r²SCAN+rVV10 run on Al2SbAs in P-4m2, Sr on Al's site, an ordered alloy finished: nearest-neighbor Sr-As distance (charge state +1) = 2.96 Å, off-center distance of the Sr dopant, charge state +1 = 0.72 Å, nearest-neighbor Sr-As distance (charge state 0) = 2.87 Å, off-center distance of the Sr dopant, charge state 0 = 0.99 Å, nearest-neighbor Sr-As distance (charge state -1) = 2.88 Å, off-center distance of the Sr dopant, charge state -1 = 0.71 Å